Simulation summary

P-containing Si(001) in equilibrium with a reservoir of Br at Δμ = −0.43 eV
functional: VASP (PBE)
surface free energy: 0.730 J m⁻²
chemical potential for surface clearing: -0.938 eV
average surface stress σ$_s$: -0.0959 N/m
distance to the nearest phase boundary: 0.47 eV
ΔE$_{seg}$: -0.979 eV